Hf1 Po1(11-20) surface [P63/mmc], 5.6 Å slab; DFT-PBEsol; surface energy γ: 0.8 J/m2
α′-Ag3In [Pm-3m]; HSEsol; electronic DOS in a window of about ±0.4 eV centered on the Fermi energy: 0.251 states/eV per atom
tetragonal HfO2, hafnium-site tungsten (W_Hf), sublattice concentration 1/16; DFT-r2SCAN (remark: doubtful: two programs disagree under PBEsol); largest single-site spin moment (m_max): 1.118 μ_B
Be1 Cd1 Mg2 S4 [R3m], cadmium-site manganese (Mn_Cd) (site 1 of 2), sublattice concentration 1/6; DFT-PBEsol; substitution energy E_sub: 0.2 eV
B11 TiAu [P4/nmm], Sc substituting for Au, 1 in 16; DFT (LDA); electronic DOS in a window of about ±0.4 eV centered on the Fermi energy: 0.778 states/eV per atom
C2 Ga1 Ge1 Mo4 [P-6m2], germanium-site antimony (Sb_Ge), sublattice concentration 1/4; r2SCAN+SOC; electronic DOS in a window of about ±0.4 eV centered on the Fermi energy: 0.560 states/eV per atom
Hf1 S9 Se1 Sn4 [Cm], two-dimensional crystal, 2L; r2SCAN+D3(BJ); mean nearest-neighbour (NN) spacing: 2.564 Å; thickness d from the bottommost to the topmost atom: 9.111 Å; mean interlayer distance: 6.008 Å
Br3 Cs5 I2 [C2/m], neutral bromine monovacancy (V_Br) (5-fold site), 30-site supercell; HISS; calculated largest eigenvalue gap in the neighborhood of the Fermi level: 4.398 eV; calculated occupied-unoccupied gap: 0.277 eV; cell spin magnetic moment: 1 μ_B; largest single-site spin moment (m_max): 0.028 μ_B
Pd1 Sr1 [P21/m]; DFT-PBEsol (remark: doubtful: it relaxed to a cell whose proportions differ from the given one's by over 8%); electronic DOS in a window of about ±0.4 eV centered on the Fermi energy: 0.341 states/eV per atom
Cu3 Ni1 Te4 [P-43m]; TM; formation energy per atom: 0.0 eV/atom
Al1 O6 Ta1 Ti1 [P42nm]; DFT-HSE06; V/N: 10 Å³/atom
Cd4 Mg2 Se1 Te5 [Pmm2], neutral cadmium monovacancy (V_Cd) (site 3 of 4), 24-site supercell; DFT-r2SCAN (remark: doubtful: the moment doesn't fit the electron count, so bands are partly filled on this k-mesh); calculated largest eigenvalue gap in the neighborhood of the Fermi level: 1.409 eV; calculated occupied-unoccupied gap: 0.000 eV
Y6ScAlN8 [R-3m], neutral Y vacancy (site 3 of 3), 48-atom cell; DFT-r2SCAN (remark: doubtful: the moment doesn't fit the electron count, so bands are partly filled on this k-mesh); cell spin magnetic moment: 2.622 μ_B; largest single-site spin moment (m_max): 0.540 μ_B
Ni4 Pd3 Pt1 [I4/mmm]; DFT-r2SCAN; V/N: 13 Å³/atom
C3 Ge1 Si1 Sn1 [P1]; DFT-HSE06; calculated band gap E_g: 0.6 eV
RuOsTe4 [P2/m], (110) surface, 9.6 Å film; DFT-HSE06; calculated band gap E_g: 1.0 eV
Fe2Co2Ge [R-3m], (0001) surface, 4.1 Å film; DFT (LDA); workfunction: 4.2 eV
Ca1 P4 Ru6 [P-6m2]; DFT-r2SCAN; lattice parameter a: 6.945 Å; unit-cell edge length c: 3.665 Å
CaNiSi2 [Cmcm], (001) surface, 5.8 Å film; mBEEF; workfunction: 4.1 eV
Ta1 W4 [I4/m]; r2SCAN-L (remark: doubtful: it includes the strain energy of another functional's geometry); formation energy per atom: -0.1 eV/atom
gamma′-Ni3Al [Pm-3m], aluminum-site arsenic (As_Al), sublattice concentration 1/8; DFT-PBEsol; substitution energy E_sub: 0.7 eV
C1 Sb2 Ta2 [R-3m]; HISS; calculated band gap E_g: 0.0 eV
Si1 Sn1 [P4322]; DFT-HSE06; calculated band gap E_g: 0.6 eV
Co2 Ga1 Ir1 [F-43m]; PBEsol+SOC; electronic DOS in a window of about ±0.2 eV centered on the Fermi energy: 1.206 states/eV per atom; largest single-site spin moment (m_max): 1.722 μ_B; magnitude of the largest atomic orbital magnetic moment: 0.098 μ_B